DFT results

crystal, symmetry, system, theory, remark, result
Nb2W5, R-3m, "(0001) surface, 12.9 Å film", HSE06, doubtful: it includes the strain energy of another functional's geometry, surface energy per unit area 3.81 J m⁻²
Cs3IrF6 (cesium iridium fluoride), "C2/m, no. 12", "K_Cs (6-fold site), 1 out of 9", PBEsol, -, theoretical largest gap near EF 2.328 eV; theoretical E_LUMO − E_HOMO 2.328 eV
Hf3TiP5, Cm, -, PBEsol, -, spectral reflectance at 589 nm 43.56 %; 589 nm refractive index 3.282; k (589 nm) 2.219; 193 nm refractive index 1.676; k (193 nm) 2.248
RhCoNiAl3 intermetallic, "P3m1, no. 156", -, HSE06, -, net magnetization 0.28 μB per atom
Pd2Pt6In intermetallic, "Imm2, no. 44", -, HISS, -, average volume per atom 15.3 Å3/atom
BaSr2PbO5 (barium strontium lead oxide), "P-42m, no. 111", -, MACE-MPA-0 (machine-learned potential), -, average volume per atom 20.0 Å3/atom
Ga5BN6, "P-62m, no. 189", -, r²SCAN+rVV10, -, average volume per atom 12.4 Å3/atom
ferroelectric LiTaO3, "R3c, no. 161", "Ni_Li, 1 out of 8", r²SCAN+rVV10, "doubtful: the moment doesn't fit the electron count, so bands are partly filled on this k-mesh", net spin magnetic moment per cell 1.106 μ_B; largest local spin magnetic moment μ_spin 1.405 μ_B